Q: What does PBEsol ΔSCF on r2SCAN+rVV10 geometries give for a C atom (bonded to O and 2 C, and to Co of the surface; one of 2 alike) of intact adsorbed acetylacetone (enol) on pristine Co(0001) (coverage 1.19 per nm²) (remark: not checked against measurements)?
A: The core-level C 1s binding-energy shift (relative to C bonded to O and 2 C in gaseous Hacac, C-O 1.25 Å, C-C 1.43 to 1.50 Å, after adding the adsorbate-free surface's work function) is -2.19 eV.

Q: What does ωB97X-D3(BJ) give for the gas-phase addition Mo((CH3)3CN)2Cl2 + HI → Mo((CH3)3CNH)((CH3)3CN)Cl2I?
A: The Hirshfeld charge on the Mo in the product is 0.68 e.